transition-state theory on rev-vdW-DF2//r2SCAN+rVV10 gives the reaction Ru(acac)3 → Ru(acac)2* + acac* (Ru(acac)3 = tris(acetylacetonato)ruthenium) at a full inhibitor layer of bis(dimethylamino)dimethylsilane (bound by SiMe2(NMe2)2 → SiC6H17N2* + ½ H2; 1.9 per nm²), less one molecule per cell, on bare Ru(0001) (1.57 nm² cell, gas at 10 Pa) (remark: not checked against measurements; from a constrained structure, not a true saddle; the product can fall back, so it assumes a further step that takes 1 s; the top may be a constrained point on the way into the layer; with estimated vibrations) a log10 of the net rate per site in s⁻¹ at 150 °C, ignoring competing reactions of -11.4, a log10 of the net rate per site in s⁻¹ at 250 °C, ignoring competing reactions of -10.6 and a log10 of the net rate per site in s⁻¹ at 350 °C, ignoring competing reactions of -10.2.